First-principles data

HSE06 gives V_O near the a-HfO2/a-SiO2 interface (1.5 Å into the amorphous SiO2 from interface 1) (remark: one site in one model; the carrier is trapped on other atoms nearby; this method missed its lab check) a transition level above valence band of amorphous HfO2 (0/-1) of 5.23 eV and a transition level above valence band of amorphous HfO2 (-1/-2) of 5.35 eV.